{"compound": "MgB2C2", "space_group": "Pnnm", "method": "PET-OMat-S (machine-learned potential)", "average volume per atom [Å³/atom]": 9.3}
{"compound": "HgRuSrH6", "space_group": "R3m", "method": "WC", "average volume per atom [Å³/atom]": 11.0}
{"compound": "Mo2TaC", "space_group": "P63/mmc", "method": "r²SCAN", "average volume per atom [Å³/atom]": 14.1}
{"compound": "Al2GaP2As", "space_group": "I-4m2", "system": "+1.5% uniaxial strain along [110]", "method": "PBEsol", "average volume per atom [Å³/atom]": 21.2}
{"compound": "AuRb2H5", "space_group": "I4mm", "system": "+3.6% biaxial strain in the (001) plane", "method": "PBEsol+D3(BJ)", "average volume per atom [Å³/atom]": 18.5}
{"compound": "GaZnAgSe3", "space_group": "Cm", "method": "MACE-MPA-0 (machine-learned potential)", "average volume per atom [Å³/atom]": 25.2}
{"compound": "La2YMgO", "space_group": "P4/mmm", "method": "SCAN", "average volume per atom [Å³/atom]": 25.3}
{"compound": "ordered Cs0.25K0.75Cl", "space_group": "Cmmm", "method": "MACE-MPA-0 (machine-learned potential)", "average volume per atom [Å³/atom]": 35.5}